crystal  case  functional  remark  result
clean Ru(0001) surface  reaction Ru(acac)2(CO)2 → Ru(acac)2(CO)* + CO* (Ru(acac)2(CO)2 = bis(acetylacetonato)dicarbonylruthenium) at a full inhibitor layer of (dimethylamino)trimethylsilane (bound by SiMe3(NMe2) → SiC5H14N* + ½ H2; 1.9 per nm²), less one molecule per cell,, lateral cell area: 1.57 nm²  r2SCAN+rVV10  not checked against measurements; the inhibitors move aside, over an unknown barrier  reaction energy (from the separated reactants to the adsorbed products) -3.49 eV
the reaction MoO2Cl2* + BH2* → MoO2Cl* + BH2Cl* on Mo(321)  -  optB88-vdW//rev-vdW-DF2  this method puts whole depositions too far uphill  reaction energy (each species adsorbed separately) 0.84 eV
amorphous Si3N4, surface groups: 4.3 NH2/nm² + 4.3 NH/nm²  reaction butanal → C4H8O* (in which the surface's Si-N bond parts), lateral cell area: 1.16 nm²  ωB97M-V//r2SCAN+rVV10  not checked against measurements; its edge-sharing tetrahedra may be unusually reactive; one patch of a glass that a learned potential made; the slab has a lower form  reaction energy (from the separated reactants to the adsorbed products) -1.63 eV
H2(ads) → 2 H(ads) on mixed-terminated (Co/Si) CoSi2(110)  -  RPBE//rev-vdW-DF2  not checked against measurements  reaction energy (each species adsorbed separately) -0.07 eV
H-passivated Si(100)-2×1 with each dimer atom bonded to one H  reaction Si-H* + HfCp(OMe)3 → Si-OMe* + HfH(C5H5)(OMe)2 (HfCp(OMe)3 = (cyclopentadienyl)trimethoxohafnium), lateral cell area: 1.18 nm²  ωB97M-V//r2SCAN+rVV10  not checked against measurements  reaction energy (from the separated reactants to the adsorbed products) -0.29 eV; reaction energy (from the separated reactants to the separated products) 0.59 eV; desorption energy of the gaseous product 0.87 eV
elementary step CH2NH* → CHNH* + H* at the N/Ti-terminated (100) surface of TiN  -  optB88-vdW//rev-vdW-DF2  not checked against measurements  reaction energy (each species adsorbed separately) 0.62 eV
amorphous SiO2 with 4.1×10¹⁴ OH/cm²  reaction O-H* + Hf(NMe2)4 → O-Hf(NMe2)3* + HNMe2 (Hf(NMe2)4 = tetrakis(dimethylamido)hafnium) at a full inhibitor layer of CF3COOH (bound by CF3COOH + OH* → C2O2F3* + H2O; 3.4 per nm²), lateral cell area: 1.45 nm²  optB88-vdW//r2SCAN+rVV10  not checked against measurements; one patch of a glass that a learned potential made; the slab has a lower form  reaction energy (from the separated reactants to the adsorbed products) -1.06 eV; reaction energy (from the separated reactants to the separated products) -0.65 eV
the reaction NH3* + I* → NH2* + HI* on Al/Rh-terminated RhAl(110)  -  optB88-vdW//rev-vdW-DF2  not checked against measurements  reaction energy (each species adsorbed separately) 1.66 eV
bond scission in Ni(PF3)4* to give Ni(PF3)3* and PF3* on the NiSi(111) slab terminated by Ni and Si and precovered with silicon at 13.0 atoms/nm²  simulation cell of 1.54 nm² in the surface plane  optB88-vdW//rev-vdW-DF2  this method puts whole depositions too far uphill; the search may have missed a lower arrangement of the layer  reaction energy (each species adsorbed separately) -0.41 eV
elementary step WO(OH)Cl2* + * → WOCl2* + OH* on tetragonal WSi2(112) with Si termination  -  optB88-vdW//rev-vdW-DF2  this method puts whole depositions too far uphill; the surface itself rearranges  reaction energy (each species adsorbed separately) -0.56 eV
clean W(110) surface  reaction [S]* + Mo(PhEt)2 → [S]Mo(PhEt)* + PhEt (Mo(PhEt)2 = bis(ethylbenzene)molybdenum) at a full inhibitor layer of butanethiol (bound by BuSH → C4H9* + S* + ½ H2; 2.7 per nm²), lateral cell area: 1.48 nm²  r2SCAN+rVV10  not checked against measurements; a structure isn't fully relaxed  reaction energy (from the separated reactants to the separated products) 1.31 eV
Mo(NH2)F3* → MoF3* + NH2* on the Mo/N-terminated β-Mo2N(001) surface  -  optB88-vdW//rev-vdW-DF2  this method puts whole depositions too far uphill  reaction energy (each species adsorbed separately) 0.72 eV
the reaction C2H5* → CH3* + CH2* on Al/Ni-terminated NiAl(110)  -  rev-vdW-DF2  not checked against measurements  reaction energy (each species adsorbed separately) 0.75 eV
clean Cu(111) surface  reaction Ti(NMe2)4 → C8H23N4Ti* + H* (by C-H scission; Ti(NMe2)4 = tetrakis(dimethylamido)titanium), lateral cell area: 0.88 nm²  RPBE//r2SCAN+rVV10  not checked against measurements  reaction energy (from the separated reactants to the adsorbed products) 2.62 eV
decomposition of surface-bound CF3 to surface-bound CF2 and fluorine adatom on Ir(111)  -  optB88-vdW//rev-vdW-DF2  not checked against measurements  reaction energy (each species adsorbed separately) 0.14 eV
the reaction cyclo[C(CHCH2)CHCHCHCH]* → cyclo[C(CHCH)CHCHCHCH]* + H* on Rh(111)  -  optB88-vdW//rev-vdW-DF2  not checked against measurements  reaction energy (each species adsorbed separately) 0.11 eV
amorphous SiN:H network in which H makes up 20% of the atoms (Si44N62H26 cell)  reaction Si-H + CH3OH → Si-OCH3 + H2 of one molecule with one Si-H bond, single site chosen for low TS energy, bond length: 1.47 Å, attacked Si coordination: 1 H + 3 N, leaving H coordination: 1 Si  r2SCAN+rVV10  this method missed its lab check on reaction energies; the glass is a bond-switching model  reaction energy (from the free gas and the empty glass, with the by-product removed to the gas, negative if favourable) -0.96 eV
native copper oxide modeled as Cu2O(100) with 5.6 bridging OH nm⁻²  reaction Mo(MeCp)(CO)2(NO) → C8H6MoNO3* + H* (by C-H scission; Mo(MeCp)(CO)2(NO) = dicarbonyl(methylcyclopentadienyl)(nitrosyl)molybdenum), lateral cell area: 1.43 nm²  rev-vdW-DF2//r2SCAN+rVV10  not checked against measurements  reaction energy (from the separated reactants to the adsorbed products, with the surface annealed) 0.02 eV
Ta(CH3)3Cl2* + H* -> Ta(CH3)3Cl* + HCl* step on the Si-terminated TaSi2(10-12) slab  -  r2SCAN+rVV10//rev-vdW-DF2  this method puts whole depositions too far uphill  reaction energy (each species adsorbed separately) 1.45 eV
otherwise H-covered 4H-SiC(000-1)  reaction SiCl2(g) → SiCl2* (addition to dangling bonds; the Si atom bridges the two sites) at two neighbouring top atoms (bare C and bare C), 0.98 nm² slab cell  RPBE//r2SCAN+rVV10  not checked against measurements  reaction energy (from the separated reactants to the product) -3.10 eV
CH4* -> CH3* + H* on PtSi(011) with Si termination, in the b < a < c setting  -  rev-vdW-DF2  not checked against measurements  reaction energy (each species adsorbed separately) -1.07 eV
surface step CH3CN* + O* → CH2CN* + OH* on the (0001) face of cobalt  -  r2SCAN+rVV10//rev-vdW-DF2  not checked against measurements  reaction energy (each species adsorbed separately) 0.56 eV
amorphous hydrogenated silicon carbonitride (a-SiCN:H) containing 39 at.% hydrogen (Si36N22C28H54 model)  reaction Si-H + CH3OH → Si-OCH3 + H2 of one molecule with one Si-H bond, at a representative 1.49 Å Si–H bond, with the attacked Si coordinated by 1 H, 2 N and 1 C, and the leaving H by 1 Si  r2SCAN on r2SCAN+rVV10 geometries  the same calculation in r2SCAN+rVV10 missed its lab check on reaction energies; the glass is a bond-switching model  reaction energy (from the free gas and the empty glass, with the by-product removed to the gas, negative if favourable) -0.74 eV
α-AlF3(01-12), six-coordinated site  ligand transfer F* + Si(CH3)4 → CH3* + SiF(CH3)3, which hands CH3 to a top Al atom (originally bonded to 6 F), lateral cell area of 1.92 nm²  r2SCAN+rVV10  not checked against measurements; the product has a lower form  reaction energy (from the separated reactants to the separated products) 1.72 eV; desorption energy of the gaseous product 1.56 eV
Hf2Si2O5N2 glass  reaction Si-N + H2O → Si-OH + H-N of one molecule with one Si-N bond, for a single 1.69 Å bond selected for its low transition-state energy, attacked Si coordinated by 3 O and 1 N, leaving N by 1 Si and 3 Hf at 95°, 97° and 138° to that bond  rev-vdW-DF2 on r2SCAN+rVV10 geometries  the same calculation in r2SCAN+rVV10 missed its lab check on reaction energies; a learned potential made the glass; other bonds change too; the search is unsure in glasses with a metal; the attacked bond doesn't fully break  reaction energy (from the free gas and the empty glass, negative if favourable) -0.54 eV
TaF5 + AlH2 → TaF4 + AlH2F reaction with all species adsorbed on Al-terminated Al3Ta(110)  -  r2SCAN+rVV10//rev-vdW-DF2  this method puts whole depositions too far uphill  reaction energy (each species adsorbed separately) -0.73 eV
fluorinated (-111) facet of m-HfO2 carrying 18.3 F per square nanometre  ligand transfer F* + HCl → Cl* + HF, which hands Cl to a top Hf atom (originally bonded to 5 F and 3 O), lateral cell area of 1.31 nm²  r2SCAN+rVV10  not checked against measurements; the ligand ends on another atom; the starting site has a lower form; the surface is metastable, as it has a lower form  reaction energy (from the separated reactants to the separated products) 0.46 eV
amorphous MoO3 with 4.1 OH per nm² (a model of molybdenum's native oxide)  reaction O-[C3H9Si]* + Hf(NMe2)4 → O-Hf(NMe2)3* + [C3H9Si]NMe2 (Hf(NMe2)4 = tetrakis(dimethylamido)hafnium) at a full inhibitor layer of (dimethylamino)trimethylsilane (bound by SiMe3(NMe2) + H* → SiC3H9* + C2H7N; 2.7 per nm²), 1.46 nm² cell  optB88-vdW//r2SCAN+rVV10  not checked against measurements; its electronic state is in doubt; one patch of a glass that a learned potential made  reaction energy (from the separated reactants to the separated products) -0.84 eV
SiHCl* → SiH* + Cl* step on the Si-terminated RhSi(011) slab (MnP prototype, axes b < a < c)  -  RPBE//rev-vdW-DF2  not checked against measurements  reaction energy (each species adsorbed separately) -0.20 eV